Simulation summary

Crystal	Space group	Case	Theory	Remark	Result
Au₅Ag₃In₆Sn₂	Pmm2	neutral Sn vacancy (V_Sn) (next to 1 Ag and 6 Au), 32-atom supercell	hybrid DFT (HSE06)	doubtful	density of states within about 0.4 eV of the Fermi level 0.319 states/eV per atom
SrMg₂Zn₂	I4/mmm	neutral interstitial N atom (Nᵢ), 25-atom supercell	hybrid DFT (HSE06)	-	density of states within about 0.4 eV of the Fermi level 0.486 states/eV per atom
TiMoSi₄	C2/m	-	DFT-PBEsol	-	density of states within about 0.4 eV of the Fermi level 0.488 states/eV per atom
Pt₂Al₃	P3̄m1	vanadium-on-Al substitution (11-fold site), substituted fraction x = 1/27	r2SCAN+rVV10	-	density of states within about 0.4 eV of the Fermi level 0.215 states/eV per atom; spin polarisation near the Fermi level 14.24 %; net spin moment of the cell 2.066 μB; largest spin moment on one atom 1.896 μB
Pt₂Te	P6₃/mmc	-	rVV10	-	density of states within about 0.4 eV of the Fermi level 0.466 states/eV per atom
Co2PtTe4	Fd-3m	neutral Te interstitial, 28-atom cell	OFR2	-	density of states within about 0.4 eV of the Fermi level 0.448 states/eV per atom
SrMgAl₄	P6/mmm	-	hybrid DFT (HSE06)	-	density of states within about 0.4 eV of the Fermi level 0.401 states/eV per atom
Ni2B	I4/mcm	Ag substituting for Ni, 1 in 16	hybrid DFT (HSE06)	-	density of states within about 0.4 eV of the Fermi level 0.362 states/eV per atom
Ti₂V₃Fe	R3̄m	Mn-on-Ti substitution (Mn_Ti), substituted fraction x = 1/8	DFT (LDA)	-	density of states within about 0.4 eV of the Fermi level 0.991 states/eV per atom; spin polarisation near the Fermi level 6.92 %; largest spin moment on one atom 1.597 μB
Sn₅Ge₅Si₂	Pm	Sb-on-Ge substitution (Sb_Ge) (next to 2 Ge and 2 Sn), substituted fraction x = 1/10	DFT (LDA)	-	density of states within about 0.4 eV of the Fermi level 0.177 states/eV per atom
Fe₂Pd₃Ni₃	Pmmm	neutral Ni-on-Pd antisite (Ni_Pd) (next to 4 Fe, 6 Ni and 2 Pd), 32-atom supercell	DFT (r2SCAN)	-	density of states within about 0.4 eV of the Fermi level 0.649 states/eV per atom; spin polarisation near the Fermi level -61.60 %; net spin moment of the cell 40.38 μB; largest spin moment on one atom 3.432 μB
MoWS₃	Pm	-	DFT (r2SCAN)	-	density of states within about 0.4 eV of the Fermi level 0.359 states/eV per atom; energy of mixing from Mo2S3 and W2S3 in the P21/m structure -8.104 meV/atom
Mg₃PtPd₂Zn₃	P6̄2m	Sn-on-Zn substitution (Sn_Zn), substituted fraction x = 1/9	DFT-PBEsol	-	density of states within about 0.4 eV of the Fermi level 0.347 states/eV per atom
Nb₂WCrC₂	P4mm	neutral C self-interstitial (Cᵢ), 24-atom supercell	LAK	-	density of states within about 0.4 eV of the Fermi level 0.470 states/eV per atom
SrAu₁₀Zn₂	P1̄	neutral Au self-interstitial (Auᵢ), 26-atom supercell	DFT (r2SCAN)	-	density of states within about 0.4 eV of the Fermi level 0.265 states/eV per atom
alpha-Sn	Fd-3m	Nb substituting for Sn, 1 in 32	HSE12s	-	density of states within about 0.4 eV of the Fermi level 0.214 states/eV per atom
La₅Ga₂	C2/c	Si-on-Ga substitution (Si_Ga), substituted fraction x = 1/8	DFT-PBEsol	-	density of states within about 0.4 eV of the Fermi level 1.155 states/eV per atom
TiNbGaAl	Pmmm	Zr-on-Ti substitution (Zr_Ti), substituted fraction x = 1/8	DFT-PBEsol	-	density of states within about 0.4 eV of the Fermi level 0.557 states/eV per atom
HgInCl	I4/mmm	-	DFT (LDA)	-	density of states within about 0.4 eV of the Fermi level 0.088 states/eV per atom; elastic constant C11 47.55 GPa; elastic constant C12 49.27 GPa; elastic constant C13 33.11 GPa; elastic constant C33 56.21 GPa; elastic constant C44 11.28 GPa
Mg₃YNi₈	R3m	Cd-on-Mg substitution (Cd_Mg) (next to 4 Mg and 12 Ni), substituted fraction x = 1/12	vdW-DF	-	density of states within about 0.4 eV of the Fermi level 0.917 states/eV per atom
MnFe₅PdNi₃	P4mm	-	WC	-	density of states within about 0.4 eV of the Fermi level 0.911 states/eV per atom; spin polarisation near the Fermi level -40.42 %; largest spin moment on one atom 3.005 μB
Nb₂Ru₂Au	P4/mbm	neutral Ru-on-Nb antisite (Ru_Nb), 30-atom supercell	DFT-PBEsol	-	density of states within about 0.4 eV of the Fermi level 0.711 states/eV per atom
Ti₂MoPd	Fm3̄m	neutral Ti vacancy (V_Ti), 32-atom supercell	DFT-PBEsol	-	density of states within about 0.4 eV of the Fermi level 0.676 states/eV per atom
HfTaSi₂C₄	P3m1	N-on-C substitution (N_C) (next to 3 Hf and 1 Ta), 25% N doping	DFT-PBEsol	-	density of states within about 0.4 eV of the Fermi level 0.256 states/eV per atom